{"formula": "Ge5Sn", "sg": "P3m1", "case": "neutral Ge vacancy (site 4 of 5), 24-atom cell, Sn-rich", "xc": "SCAN", "remark": "doubtful: it includes the strain energy of another functional's geometry", "formation energy [eV]": 2.67}
{"formula": "WMoSTe₃", "sg": "P3m1", "case": "neutral Te vacancy (site 2 of 3), 24-atom supercell, elemental reference states", "xc": "rev-vdW-DF2", "formation energy [eV]": 2.45}
{"formula": "Al2Cu", "sg": "P-3m1", "case": "neutral Al vacancy, under +2% of biaxial strain in the (0001) plane ({111} on the underlying cubic axes), 27-atom cell, Al-rich", "xc": "GGA-PBEsol", "remark": "doubtful", "formation energy [eV]": 1.49}
{"formula": "Sc₃InAlN₅", "sg": "Imm2", "case": "neutral Sc vacancy (site 3 of 3), 30-atom supercell, elemental reference states", "xc": "GGA-PBE", "formation energy [eV]": 8.84}
{"formula": "In₃PAsSb", "sg": "Cm", "case": "neutral Sb on the As site, 36-atom supercell, elemental reference states", "xc": "GGA-PBEsol", "formation energy [eV]": 0.35}
{"formula": "NbMoAl10", "sg": "P312", "case": "neutral Nb-on-Al antisite (site 1 of 5), 36-atom cell, from the pure elements", "xc": "r²SCAN", "formation energy [eV]": 0.21}
{"formula": "PtNi3Si4", "sg": "Pmc21", "case": "neutral Ni vacancy (site 1 of 3), 32-atom cell, from the pure elements", "xc": "PET-OMat-S (machine-learned potential)", "formation energy [eV]": 1.96}
{"formula": "Mg₂TiGeO₆", "sg": "R3", "case": "neutral Mg vacancy (site 2 of 2), 40-atom supercell, elemental reference states", "xc": "GGA-PBEsol", "formation energy [eV]": 8.97}
{"formula": "AlB₄N₃P₂", "sg": "Cm", "case": "neutral Al on the P site (4-fold site), 30-atom supercell, elemental reference states", "xc": "GGA-PBEsol", "formation energy [eV]": 1.28}
{"formula": "InGaAl2O6", "sg": "R3", "case": "neutral In vacancy, 40-atom cell, from the pure elements", "xc": "GGA-PBE", "formation energy [eV]": 7.45}
{"formula": "In2GaAs3", "sg": "P3m1", "case": "neutral Ga vacancy, 24-atom cell, from the pure elements", "xc": "PET-MAD-S 1.6 (machine-learned potential)", "formation energy [eV]": 3.70}
{"formula": "alpha-LiH₂N", "sg": "I-4", "case": "neutral Li vacancy (4-fold site), 32-atom supercell, elemental reference states", "xc": "WC", "remark": "doubtful: it includes the strain energy of another functional's geometry", "formation energy [eV]": 3.57}
{"formula": "SnGeSb₂Te₅", "sg": "Cm", "case": "neutral Sb vacancy (site 1 of 2), 36-atom supercell, elemental reference states", "xc": "PET-OMAD-S (machine-learned potential)", "formation energy [eV]": 0.73}
{"formula": "Ta₂WMoC₄", "sg": "Amm2", "case": "neutral Ta vacancy (site 1 of 2), 24-atom supercell, elemental reference states", "xc": "r²SCAN", "formation energy [eV]": 4.83}
{"formula": "2H-AlN", "case": "neutral N vacancy, N-rich environment, 36 atoms per supercell", "xc": "PBE+D3(BJ)", "remark": "doubtful: it includes the strain energy of another functional's geometry", "formation energy [eV]": 6.24}
{"formula": "Li₂CuO₂", "sg": "Immm", "case": "neutral O vacancy, 25-atom supercell, elemental reference states", "xc": "GGA-PBEsol", "formation energy [eV]": 2.50}
{"formula": "TiCo₂Mn", "sg": "Fm-3m", "case": "neutral Ti vacancy, 32-atom supercell, elemental reference states", "xc": "PET-OMat-S (machine-learned potential)", "formation energy [eV]": 3.29}
{"formula": "alpha-AlF3", "sg": "R-3c", "case": "neutral Al vacancy, 32-atom cell, F-rich", "xc": "r²SCAN+rVV10", "remark": "doubtful: it includes the strain energy of another functional's geometry", "formation energy [eV]": 4.15}
{"formula": "Si", "sg": "P-1", "case": "neutral Si vacancy (site 3 of 4), 32-atom cell, from the pure elements", "xc": "PET-OMAD-S (machine-learned potential)", "formation energy [eV]": 2.52}
{"formula": "AuGaAl", "sg": "I-4m2", "case": "neutral Au-on-Ga antisite, under +4.5% of biaxial strain in the (001) plane, 24-atom cell, from the pure elements", "xc": "PET-OMAD-S (machine-learned potential)", "formation energy [eV]": 0.22}
{"formula": "Cd₄SSeTe₂", "sg": "R3m", "case": "neutral S on the Se site, 32-atom supercell, elemental reference states", "xc": "PBE+D4", "formation energy [eV]": -0.22}
{"formula": "TiC", "sg": "R-3m", "case": "neutral C vacancy, 32-atom supercell at +3% equibiaxial strain parallel to (111), C-rich growth conditions", "xc": "vdW-DF", "remark": "doubtful: it includes the strain energy of another functional's geometry", "formation energy [eV]": 1.11}
{"formula": "InGa₅N₆", "sg": "P3m1", "case": "neutral Ga vacancy (site 2 of 5), 36-atom supercell, elemental reference states", "xc": "DFT-LDA", "remark": "doubtful: it includes the strain energy of another functional's geometry", "formation energy [eV]": 8.29}
{"formula": "half-Heusler ScNiSb", "sg": "F-43m", "case": "neutral Sc vacancy, 24-atom cell, from the pure elements", "xc": "r²SCAN+rVV10", "remark": "doubtful: it includes the strain energy of another functional's geometry", "formation energy [eV]": 4.17}
{"formula": "CdZnGe₂O₆", "sg": "R3", "case": "neutral Cd self-interstitial, 40-atom supercell, elemental reference states", "xc": "GGA-PBEsol", "formation energy [eV]": 4.18}
{"formula": "MgScSe₂I", "sg": "I-4m2", "case": "neutral I vacancy, 25-atom supercell, elemental reference states", "xc": "PET-OMat-S+D3(BJ) (machine-learned potential)", "formation energy [eV]": 2.89}
{"formula": "Cd₃SSeTe", "sg": "P3m1", "case": "neutral Se self-interstitial, 24-atom supercell, elemental reference states", "xc": "PET-MAD-S 1.6 (machine-learned potential)", "formation energy [eV]": 1.30}
{"formula": "ZrO₂", "sg": "P4₂/nmc", "case": "neutral Zr vacancy, O-rich environment, 24 atoms per supercell", "xc": "r²SCAN+rVV10", "formation energy [eV]": 5.74}
{"formula": "HfSe2", "case": "neutral Se vacancy in a sheet, 36-atom cell, Hf-rich", "xc": "PBEsol+D3(BJ)-ATM", "remark": "doubtful: it includes the strain energy of another functional's geometry", "formation energy [eV]": 1.29}
{"formula": "Ge", "sg": "R-3m", "case": "neutral Ge self-interstitial, +2% biaxial (111) strain, 32-atom supercell, elemental reference states", "xc": "optB86b-vdW", "remark": "doubtful: it includes the strain energy of another functional's geometry", "formation energy [eV]": 2.78}
{"formula": "GaB₅As₆", "sg": "Pmm2", "case": "neutral B on the As site (site 3 of 4), 24-atom supercell, elemental reference states", "xc": "r²SCAN+D3(BJ)", "remark": "doubtful: it includes the strain energy of another functional's geometry", "formation energy [eV]": 2.91}
{"formula": "MoVS₄", "sg": "P-6m2", "case": "neutral vanadium vacancy, 24-atom supercell, elemental reference states", "xc": "DFT-LDA", "remark": "doubtful: it includes the strain energy of another functional's geometry", "formation energy [eV]": 5.39}